Formula & Space group & Method & net magnetization [μB/atom] \\
\hline
theta-CuGa$_{2}$ & P4/mmm & r²SCAN+rVV10 & 0.00 \\
MnCrNbO$_{6}$ (manganese chromium niobium oxide) & P4$_{2}$nm & DFT-r2SCAN & 0.00 \\
Mg$_{2}$ScAsSe$_{2}$ & P3m1 & r²SCAN+rVV10 & 0.00 \\
Li-Pd-Pt compound Li$_{5}$Pd$_{4}$Pt & P$\bar{6}$m2 & DFT-r2SCAN & 0.00 \\
Ca7(CN2)3F8 & C2/m & r²SCANh & 0.00 \\
Al$_{5}$GeO$_{2}$N$_{5}$ & P6$_{3}$mc & DFT-r2SCAN & 0.00 \\
Rb$_{3}$Au$_{2}$Br (rubidium gold bromide) & I4/mmm & DFT-r2SCAN & 0.00 \\
Nb2CS2 & R-3m & DFT-r2SCAN & 0.00 \\
(NH4)3Pb3BiTe4F4 & P3m1 & optB86b-vdW & 0.00 \\
Al$_{2}$WO$_{6}$ (aluminum tungsten oxide) & P4$_{2}$/mnm & DFT-r2SCAN & 0.00 \\
Ca$_{2}$MgN (calcium magnesium nitride) & R$\bar{3}$m & DFT-r2SCAN & 0.00 \\
K$_{3}$SrSi$_{8}$ (potassium strontium silicide) & P$\bar{3}$m1 & DFT-r2SCAN & 0.00 \\
GaAl & P-3m1 & DFT-r2SCAN & 0.00 \\
Li$_{2}$MgCdP$_{2}$ (lithium magnesium cadmium phosphide) & P$\bar{4}$m2 & DFT-r2SCAN & 0.00 \\
Al$_{2}$Si$_{7}$C$_{7}$N$_{2}$ & Cmc2$_{1}$ & DFT-r2SCAN & 0.00 \\
Hg$_{2}$In$_{4}$P$_{5}$Se & Cm & r²SCAN+rVV10 & 0.00 \\
K$_{3}$Te$_{4}$O$_{12}$ & P4/mmm & DFT-r2SCAN & 0.00 \\
Pb$_{2}$HgSe$_{3}$ (lead mercury selenide) & R3m & r²SCAN+rVV10 & 0.00 \\
V-Mn-Al compound V$_{4}$Mn$_{3}$Al & R3m & DFT-r2SCAN & 0.44 \\
tantalum borate & I4$_{1}$/a & DFT-HSE06 & 0.00 \\
wurtzite boron phosphide & - & DFT-r2SCAN & 0.00 \\
TaMo$_{2}$Si$_{6}$ (tantalum molybdenum silicide) & I4/mmm & DFT-r2SCAN & 0.00 \\
L12 AgAu$_{3}$ & - & DFT-r2SCAN & 0.00 \\
emplectite BiCuS$_{2}$ & - & HSE06+D3 & 0.00 \\